DFT results

Within r²SCAN, Cu$_5$IrTi$_2$ (C222) is found to have a volume of 13 Å^3/atom.